ilmenite-type MgGeO3 (space group R-3) by r2SCAN, without spin-orbit coupling, over all directions => electron band mass 0.37 m_e
(0001)-oriented Li2WN2 surface (space group P63/mmc) by r2SCAN => valence band maximum below the vacuum level 2.63 eV
(011)-oriented Ba3AlO3NH2 surface (space group Pnma) by r2SCAN+rVV10 (remark: about 0.5 eV less on a face of like energy) => semilocal ionisation potential IP = E_vac − EV 3.17 eV, EA (semi-local DFT) -0.50 eV
Cs3Sc7Zr3S15 (space group Cm) by r2SCAN => formation energy ΔEcp relative to the most competing phases 48 meV atom⁻¹, density of states at the Fermi energy 0.25 per eV per atom
AcNbO4 (space group P2/c) by r2SCAN+rVV10 => bulk modulus B 138 GPa
Rh3Si (space group I4/mcm) by r2SCAN => rigidity modulus 89 GPa, Young's modulus E 238 GPa
(COS)(CO2)5 (space group P21) by r2SCAN+rVV10 => volume 15.1 Å³ per atom
Dy9Y6H4O15F11 (space group Cm) by HSE06 (remark: 4f levels left out) => computed electronic band gap 5.61 eV
LaVC2 (space group Pnma), (203) surface by r2SCAN (remark: perhaps lowered by a distortion) => surface energy γ 1.31 J/m2
TaMoTe3I (space group Pmna) by HSE06 => computed electronic band gap 1.04 eV
Cu11As (space group P-3m1) by r2SCAN => rigidity modulus 41 GPa, Young's modulus E 113 GPa
Na7MgScGe4Se12 (space group P2) by HSE06 => computed Eg (with SOC) 2.85 eV
Zn5I2O12 (space group R-3) by r2SCAN => magnetic moment 0.00 μB/atom
Cd2(NH3)F4 (space group R-3m) by r2SCAN+rVV10 => volume 10.9 Å³ per atom
V2TcSi (space group F-43m) by PBEsol => volumetric mass density 7.38 g/cm³, formation energy ΔEcp relative to the most competing phases 224 meV atom⁻¹, density of states at the Fermi energy 1.08 per eV per atom
(110)-oriented NaLaTi2O6 surface (space group Pmn21) by r2SCAN => surface energy γ 1.16 J/m2